compound, space group, theory, energy offset between the first and second valence bands [eV]
Fr₂CaSnCl₆, "Fm-3m, cubic", r2SCAN+rVV10, 1.59
NaBi₃O₂(PO₄)₂, "P1, triclinic", r²SCAN, 0.13
Cs2ThAt6, Fm-3m, r2SCAN+rVV10, 0.00
indium(III) antimonide (InSb), "P4₂/mnm, tetragonal", r2SCAN+rVV10, 0.00
MgSn₃Br₈, "C222, orthorhombic", r2SCAN+rVV10, 1.21
Rb₃InBi₂, "Ibam, orthorhombic", r2SCAN+rVV10, 0.01
C5H9N2O8Tb, C2221, r2SCAN+rVV10, 0.00
rubidium hexafluorotantalate(V) (RbTaF₆), "R-3, rhombohedral", r²SCAN, 0.00
LiBaAcO₃, "Cmcm, orthorhombic", r²SCAN, 0.00
FrTaBr₆, "C2/c, monoclinic", r2SCAN+rVV10, 0.00
KHgInCl₆, "P-31c, trigonal", r2SCAN+rVV10, 0.00
(H₃O)₂H₂P₂O₆, "Pccn, orthorhombic", r2SCAN+rVV10, 0.00
WMo2Te4Se2, P3m1, r2SCAN+rVV10, 0.17
BiAl(PO₄)₂, "C2/m, monoclinic", r²SCAN, 0.01
SrInNbO₅, "C2/c, monoclinic", r²SCAN, 0.17
Cs3AuF2, Pmc21, r2SCAN+rVV10, 0.02